First-principles data

Hf<sub>3</sub>SSe<sub>4</sub>Te (P3m1); PBE+D3(BJ); lattice parameter a: 3.714 Å; c-axis length: 18.45 Å; ρ: 7.617 g/cm^3; average nearest-neighbor distance: 2.662 Å
Cr<sub>6</sub>GdSn<sub>6</sub> (Cmmm); PBE+U; lattice parameter a: 5.495 Å; b-axis length: 9.800 Å; c-axis length: 9.168 Å
Mg7Ti (P-6m2), -0.75% biaxial strain in the (0001) plane; PBE; lattice parameter a: 6.308 Å; c-axis length: 5.028 Å; ρ: 2.089 g/cm^3; average nearest-neighbor distance: 3.088 Å; shortest bond length from Ti to its first coordination sphere: 3.072 Å; maximum distance from Ti to its first-shell neighbors: 3.154 Å
BaCrSb2 (I4/mmm), at 4.5 GPa; PBEsol; lattice parameter a: 4.209 Å; c-axis length: 23.89 Å; ρ: 6.795 g/cm^3; average nearest-neighbor distance: 2.916 Å; shortest bond length from Ba to its first coordination sphere: 3.378 Å; maximum distance from Ba to its first-shell neighbors: 4.209 Å